Simulation summary

Calculations on an O atom (of a hydroxyl; neighbours In at 2.23 Å (which has 5 O), In at 2.23 Å (5 O), In at 2.27 Å (6 O); H at 0.988 Å; 0.99 Å from the defect) at interstitial H (charge +1; as a hydroxyl; nearest metals In at 2.6 Å, In at 2.8 Å, In at 2.9 Å, In at 2.9 Å and In at 3.1 Å) in amorphous In-Zn oxide (In:Zn = 5:1) (1 eV broadening, energy scale calibrated to ZnO's measured peak) with LAK with a full core hole on r2SCAN geometries (remark: not checked against measurements; a learned potential made the glass) yield an O K-edge XANES peak height (absolute cross section, peak 1 of 3) of 0.95 Mb, an absolute height of the 2nd of 3 peaks in the oxygen K-edge absorption spectrum of 1.25 Mb and an O K-edge absorption cross section at the 3rd of 3 peaks of 0.43 Mb.
Calculations on an Al(Hf)-F(O) pair in ordered Hf0.5Zr0.5O2 [Pc] (polar orthorhombic phase, Hf and Zr in alternate (001) planes, charge -1, spin 1/2, on the O site with 2 Hf and 1 Zr at a mean 2.11 Å, about C1 symmetry, nucleus: Zr with 7 O at 2.04 to 2.30 Å, 3.55 Å from the atom with the most spin) with DD-PBE0 on HSE06 geometries (remark: hardly checked against measurements for such a metal; much of the isotropic part may be the PAW potential's error; the isotropic part is numerically unsure by about 3 MHz; the orbital term is left out, and may be large; the isotropic part lacks core polarization) yield an isotropic hyperfine parameter a for zirconium-91 of -8.99 MHz.
Calculations on 1L In2SeTe2 (α-In2Se3 prototype, bottom→top Se-In-Te-In-Te) (relaxed from a polar start, tetrahedral metal below and octahedral metal above) with r2SCAN+rVV10 (remark: not checked against measurements; rough, as the gap is nearly or fully closed; another form is lower than the polar one) yield an In-Se bond length (4-coordinated In) of 2.69 Å, an In-Te bond length (4-coordinated In) of 2.72 Å, a smallest In-Te separation for In atoms having 6 neighbors of 2.86 Å and a longest In–Te bond distance at the 6-coordinate In site of 3.05 Å.
Calculations on a Si vacancy near the SiO2/Si(111) interface (1.5 Å on the Si side of interface 2, site bonded to 4 Si atoms) with HSE06 (remark: one site in one model; one charge is only metastable; the defect moves or rebonds away from this site; includes a wider rearrangement of the stack; this method missed its lab check; includes rebonding) yield an energy level above the valence band of silicon for a vertical change of charge state from +1 to 0 of 0.32 eV, a Franck-Condon shift in the final state of the +1 → 0 charge transition of 0.40 eV and a mass-weighted distortion ΔQ (+1/0) of 26.1 amu^½ Å.
Calculations on the gas-phase ligand exchange SiH2I2 + Si(CH3)3(N(CH3)2) → SiH2IN(CH3)2 + SiI(CH3)3 with transition-state theory with Eckart tunneling on ωB97M-V//ωB97X-D3(BJ) (remark: not checked against measurements) yield a log₁₀ of the rate coefficient in cm³ molecule⁻¹ s⁻¹ at 100 °C in the high-pressure limit of -30.2, a log₁₀ of the rate coefficient in cm³ molecule⁻¹ s⁻¹ at 200 °C in the high-pressure limit of -27.4, a log₁₀ of the rate coefficient in cm³ molecule⁻¹ s⁻¹ at 300 °C in the high-pressure limit of -25.6 and a log₁₀ of the rate coefficient in cm³ molecule⁻¹ s⁻¹ at 400 °C in the high-pressure limit of -24.3.
With rev-vdW-DF2, we obtain for an ordered monolayer of the phosphonic acid C11H26NO3P (R-PO(OH)2 → RPO3H* + ½ H2, R = 11-aminoundecyl) on pristine (100) face of TiN (3.2 molecules/nm², 2 per cell) a count of tail torsion angles in the gauche state of 0 per cell, a mean count of surface attachment bonds of 2 per molecule and an avg. bond length, adsorbate O to substrate Ti of 2.08 Å.
Calculations on a C atom (bonded to 3 F and C; one of 2 alike) of intact adsorbed hexafluoroacetylacetone (enol) on amorphous Al2O3 with 7.2 F per nm² (coverage 0.90 per nm²) with r2SCAN+rVV10 (remark: one small patch, and a learned potential made the glass; the surface is metastable, as it has a lower form) yield a C-F bond length (min) of 1.33 Å, a largest bond length d(C–F) of 1.34 Å, a C–C bond length of 1.54 Å and a z − z(top heavy atom of the adsorbate-free surface) of 2.0 Å.
With r2SCAN+rVV10, we obtain for the etch step I(g) → I (on the site's own Ge), with none of the surface's bonds parted (the first reaction of I• near the Ge-Ge back bond of (*Ge)3GeI) on Ge(111) with one H on each top Ge atom (surface area of 1.25 nm² per cell) (remark: its electronic state is in doubt; the product is barely a minimum) an equilibrium length of the newly formed Ge-I bond in the optimized product structure of 2.89 Å.
Calculations on aqueous-phase scission of the germanium–silicon bond in Ge(OH)F2-SiH3 (a molecular model for SiGe) by the OH⁻ ion (plus 3 explicit H2O, etchant conc. 1 M, proceeding associatively) with r2SCAN-D4/SMD//B3LYP-D4 (remark: this method missed its lab check; ωB97M-V's barriers for Ge and SiGe are far above those from measured etch rates) yield a ΔG‡ at 25 °C (maximum rise in G from the reactants or any prior minimum) of 145.9 kJ/mol and a log10(k_Eyring/s⁻¹) per bond at 25 °C with 1 mol/L etchant of -12.8.
With r2SCAN+rVV10, we obtain for one N2 molecule in a-GeS2 (at the bottleneck in one periodic cell, closest contact 2.76 Å between N of the gas and S of the glass, opening centred 2.48 Å from the nearest atom of the undisturbed structure) (remark: not checked against measurements; a learned potential made the glass; one of the path's saddles is unconfirmed, so the barrier may be too low) an activation energy for permeation, from the gas phase to the top of the easiest path through the glass of 0.50 eV, a diffusion barrier (highest point on the lowest-barrier path through the glass, relative to the lowest-energy site) of 0.71 eV and a ZPE correction to the permeation barrier of 0.04 eV.
With r2SCAN, we obtain for a Ga atom (bonded to 4 O; to 5 O without the defect; 2.38 Å from the defect) at an O vacancy (charge +2; the missing O was bonded to 2 Ga and 1 Zn; nearest metals Ga at 1.6 Å, Ga at 2.4 Å, Zn at 2.7 Å, Ga at 3.0 Å and Ga at 3.5 Å) in amorphous 1:4:1 indium-gallium-zinc oxide (remark: such values missed their lab check; a learned potential made the glass; includes a lasting rearrangement of the glass) a C_Q(⁷¹Ga) of -11.3 MHz and an electric-field-gradient (EFG) asymmetry η of 0.81.
With r2SCAN, we obtain for (Zn, Hf) co-doped layered hexagonal GaN with 16.7% Zn and 16.7% Hf on the cation sites, layers held flat (in-plane cell vectors of the wurtzite phase's (0001) plane scaled by 0% biaxial strain, one special quasi-random Ga32Zn8Hf8N48 cell) (remark: the same calculation in HSE06 missed its lab check) a calculated E_g (counting any defect levels) of 1.71 eV.
Calculations on a Cl atom (in CH3AlCl; bonded to Al, and to Hf of the surface; accepting an H bond from O) of the adsorbed product of the step O-H* + AlMe2Cl → O-AlMeCl* + CH4 on hydroxylated monoclinic HfO2(001), with 7.6 bridging OH per nm² (coverage 0.95 per nm²) with PBEsol ΔSCF on r2SCAN+rVV10 geometries (remark: not checked against measurements; the product may have lower forms) yield a ΔBE Cl 2p3/2 vs. gaseous AlMe2Cl reference (Cl bonded to Al) of -1.71 eV.
With PBEsol, we obtain for CdHfO3 with the perovskite structure (fully relaxed, R3c, pseudocubic setting, a ≤ b ≤ c) (remark: the same calculation in r2SCAN+rVV10 missed its lab check) a relative contribution of the soft mode to the lattice dielectric constant along a of 0.15 and a relative contribution of the soft mode to the lattice dielectric constant along b of 0.15.
Calculations on the aqueous cleavage of the Si-O bond of Si(OH)3-OGe(OH)3 (a cluster model of SiGe's oxide) by water (helped by NH3) (3 further explicit waters, etchant at 1 mol/L, associative path) with ωB97M-V/C-PCM//B3LYP-D4 (remark: this method missed its lab check) yield a ΔG‡ at 25 °C (maximum rise in G from the reactants or any prior minimum) of 61.0 kJ/mol and a log10(k_Eyring/s⁻¹) per bond at 25 °C with 1 mol/L etchant of 2.1.
Calculations on N on O's site next to Ti on In's site in bixbyite In2O3 [Ia-3] (in its lowest form at each charge) with DD-r2SCAN (remark: the supercell may bias an open shell's anisotropy; not checked against measurements) yield a minimum dE_f/dε over defect orientations for biaxial tensile strain in the (001) plane, q = +3, E_F at the VBM of -85 meV/%, a maximum dE_f/dε over defect orientations for biaxial tensile strain in the (001) plane, q = +3, E_F at the VBM of 32 meV/%, a strain derivative of the defect formation energy for uniaxial stress along [110] (tensile strain positive), charge state +3, E_F at the VBM, minimum over defect orientations of -32 meV/% and a max ∂E_form/∂ε for [110] uniaxial stress, tension positive, maximum taken over orientations, charge state q = +3, ε_F = VBM of 25 meV/%.
Calculations on one impact of a neutral 25 eV Ar atom on a-SiO2 with an areal Si-CH3 density of 4.1 per nm² (0° incidence, aim 0.1 Å from the highest Si atom, line of flight 1.28 Å from H at +1.7 Å and 1.40 Å from C at +0.8 Å relative to the top, T_slab = 0 K) with r2SCAN (remark: not checked against measurements; one trajectory, not a mean; a learned potential made the glass; too near zero to tell its sign) yield a net energy change of the relaxed slab plus any departed species at rest, relative to the pristine slab and the free projectile of -0.02 eV.
Calculations on an O atom (neighbours Zn at 2.04 Å (which has 4 O), In at 2.14 Å (6 O), In at 2.15 Å (5 O), In at 2.17 Å (5 O)) in a-InZnO (In:Zn = 2:1) (defect-free quenched configuration #5, spectral broadening 1 eV, measured ZnO peak used as the energy calibration standard) with LAK with a full core hole on r2SCAN geometries (remark: such values missed their lab check; a learned potential made the glass) yield an O K-edge absorption onset at a cross section of 0.25 Mb of 531.66 eV, an absorption-weighted mean photon energy ⟨E⟩ at the O K edge from 528 to 548 eV of 538.65 eV, a 1st peak energy in O K-XANES (of 3 peaks) of 533.4 eV, an O K-edge NEXAFS peak energy (2nd peak out of 3) of 537.3 eV and a position of the 3rd of 3 oxygen K-edge X-ray absorption peaks of 539.2 eV.
Calculations on a Ga atom (bonded to 4 O; 3.89 Å from the defect) at an O vacancy holding two H (charge 0; as two H on metals; the missing O was bonded to 2 Ga and 1 Zn; nearest metals Ga at 1.7 Å, Zn at 1.8 Å, Ga at 2.1 Å, Ga at 3.0 Å and Ga at 3.3 Å) in amorphous Ga-Zn oxide (Ga:Zn = 2:1) with LAK on r2SCAN geometries (remark: such values missed their lab check; a learned potential made the glass) yield a C_Q(⁷¹Ga) of 9.3 MHz.
Calculations on a Ga(Si)-Cr(i) pair in diamond cubic elemental silicon [Fd-3m] (charge 0, spin 5/2, about C3v symmetry, nucleus: Si with 3 Si at 2.34 to 2.39 Å, 1 Ga at 2.47 Å and 1 Cr at 2.74 Å, 2.74 Å from the atom with the most spin, mean of 3 alike) with r2SCAN on HSE06 geometries (remark: the isotropic part lacks core polarization) yield a ²⁹Si isotropic hyperfine coupling constant of 1.23 MHz and an anisotropic ²⁹Si hyperfine constant b (A∥ = a + 2b) of -1.81 MHz.
Calculations on vacancy-mediated iridium diffusion in titanium(IV) carbide [Fm-3m] (occupying the C lattice site, associated with a missing C atom) with RPBE on r2SCAN geometries (remark: not checked against measurements) yield a binding energy of the solute–vacancy pair (positive values mean binding) of 0.55 eV.
Calculations on a C atom (in C6H7; bonded to 3 H and C) of reacted Pt(MeCp)Me3 (split into C3H9Pt (on Al) and C6H7 (on Al)) on pristine Al(111) (θ = 0.91 nm⁻²) with RPBE ΔSCF on r2SCAN+rVV10 geometries (remark: not checked against measurements; other products may be lower; the hole is probably overscreened in this small cell; a charge-transfer final state, so the main line may lie higher) yield a core-level C 1s binding-energy shift (relative to C bonded to 3 H and C in gaseous Pt(MeCp)Me3, after adding the adsorbate-free surface's work function) of -1.20 eV.
With r2SCAN, we obtain for F occupying the oxygen site in amorphous 2:1:2 In-Ga-Zn oxide (where the removed O had bonds to Zn (1.88 Å), Ga (2.07 Å) and In (2.16 and 2.34 Å)) (remark: a learned potential made the glass; not checked against measurements; one site in one model) a Fermi level, counted upwards from the conduction band minimum, at which the ion takes two electrons and parts into a neutral O vacancy and a distant ion (charge +1) of 1.07 eV.
Calculations on an extra Co atom in methyl-doped organosilicate glass (SiCOH) at one CH3 to three Si (charge state +1, averaged over cells) with r2SCAN (remark: not checked against measurements; the glass is a bond-switching model) yield a diffusion barrier for 10 Å of travel starting at the global-minimum site of 0.72 eV.
With harmonic transition-state theory on rev-vdW-DF2, we obtain for the bond-breaking step CH3OH* → CH2OH* + H* on oxygen-precovered ruthenium (10-15), 8.9 O nm⁻² (in-plane cell area 1.35 nm²) (remark: this method missed its lab check on clean surfaces' barriers; the layer rearranges into a higher form than its reference, and a lower one may exist; the search may have missed a lower arrangement of the layer; any barrier to entering the layer is left out) a log10 of the reactive uptake coefficient at 300 °C, excluding site blocking by the layer of -2.9.
With HSE06 on r2SCAN geometries, we obtain for S on Zn's site at the perfect screw dislocation in ZnS [F-43m] (Burgers vector 1/2⟨110⟩, line along ⟨110⟩, core structure: shuffle set, in the middle of a six-membered ring, one defect per 15.2 Å of line) (remark: not checked against measurements) an equilibrium charge state q at the dislocation core for E_F = E_VBM + E_g/2 of -2 e, a thermodynamically stable defect charge state in bulk, midgap Fermi level of 0.00 e, a (+2/+1) transition level above the bulk valence band maximum for the defect at the dislocation core of 0.46 eV, a (+1/0) transition level above the bulk valence band maximum for the defect at the dislocation core of 0.54 eV, a (0/-2) transition level above the bulk valence band maximum for the defect at the dislocation core of 1.60 eV and a bulk defect level (+2/+1) above E_v of 0.19 eV.
With r2SCAN+rVV10, we obtain for the reaction Si-O + H2S → Si-SH + H-O of one molecule with one Si-O bond in organosilicate glass (SiCOH) with one methyl group to each Si (modelled as Si22C22O33H66) (at one 1.64 Å bond picked for a low transition state, with the attacked Si bonded to 3 O and 1 C, and the leaving O to 2 Si at an angle of 127° to the bond, with the molecule beside it, before it reacts) (remark: the glass is a bond-switching model) a net atomic charge on the attacked Si (Bader) of 3.14 e, a Bader charge on the leaving O atom of -1.64 e, a net atomic charge of the molecule's S from Bader analysis of 0.00 e and a Bader charge q(H) of the transferred atom of 0.03 e.
With RPBE//rev-vdW-DF2, we obtain for AlHCl2* → AlHCl* + Cl*, Al/Cu-terminated η2-CuAl(001), axes b < c < a (remark: this method puts whole depositions too far uphill) a reaction energy with each species adsorbed separately of -0.16 eV.
With PBEsol on HSE06 geometries, we obtain for a N(C)-Vac(Si) pair in 3C-carborundum (3C polytype, charge -1, spin 1, about C3v symmetry, nucleus: Si with 4 C at 1.88 to 1.89 Å, 4.66 Å from the atom with the most spin, mean of 6 alike) an atomic spin population (Voronoi partitioning) of 0.005 electrons.
Calculations on the reaction Ir(Me-amd)(CO)2* → Ir(Me-amd)(CO)* + CO* on Ir(111) precovered with 11.2 Al per nm² (1.61 nm² cell, Me-amd: N,N'-dimethylacetamidinate) with optB88-vdW//rev-vdW-DF2 (remark: the same calculation in rev-vdW-DF2 missed its lab check on clean surfaces' barriers; the barrier may be far too high, as the path may not begin at the reactant's lowest pose; the surface itself rearranges; the search may have missed a lower arrangement of the layer; it binds differently on the clean surface) yield a change in transition-state energy from the clean surface, with both energies relative to the gas of 0.69 eV.
With PBEsol on r2SCAN geometries, we obtain for P on Nb's site in amorphous Ni60Nb40 (mean over sites) (remark: not checked against measurements; a learned potential made the glass; only 2 sites gave a value; sites were chosen for an easy hop of the host's atom) a ΔE‡ for the hop into a neighboring Nb vacancy of 0.27 eV.
Calculations on an extra W atom in amorphous SiO2 of ordinary density, built by bond switching (charge +1, mean over cells) with r2SCAN (remark: the glass is a bond-switching model) yield a W Bader charge, transition-state configuration of migration of 0.90 e, a total magnetization at the diffusion saddle point of 2 Bohr magnetons, a nearest-neighbour distance of W at the migration saddle point of 1.90 Å and an elastic strain energy of the glass network at the migration transition state of 5.22 eV.